Calculations on Ge2TeSe in P4/mmm with LDA yield a volume of 23.0 Å³ per atom.

Calculations on a TiNi3Zn2(10-10) slab in P-3m1, No. 164 (7.1 Å film) with PBEsol yield a density of states within about 0.2 eV of the Fermi level of 0.783 states/eV per atom.

Calculations on Fe3Ni5 in Cmmm, No. 65 with optB88-vdW yield a density of states within about 0.4 eV of the Fermi level of 0.918 states/eV per atom, a spin polarisation near the Fermi level of -53.05 % and a largest spin moment on one atom of 2.700 μB.

With mBEEF, we obtain for an Ag3Al(001) slab in C2/c, No. 15 (7.0 Å film) (remark: doubtful: it includes the strain energy of another functional's geometry) a surface energy of 0.80 J/m².

Calculations on the (101) surface of CoPt5 in P4/mmm (10.6 Å film) with PBEsol yield a magnetic moment of 0.51 μB per atom.

With r²SCAN, we obtain for the neutral V_P defect (site 4 of 6) in In4GaAlP6 in P3m1, No. 156 (48-atom cell) a mean outward shift of the defect site's first shell of neighbours of -0.063 Å and a largest shift of a host atom of 0.506 Å.

With LDA, we obtain for the N_P defect (site 2 of 2) in GaAl5P3Sb3 in Pmm2, No. 25 (1 in 6) (remark: doubtful: it includes the strain energy of another functional's geometry) a substitution energy of -0.40 eV.

Calculations on the As_N defect in LaCN2F in Cmcm, No. 63 (1 in 20) with HSE06 yield a calculated widest gap near the Fermi level of 3.180 eV and a calculated gap between filled and empty levels of 3.180 eV.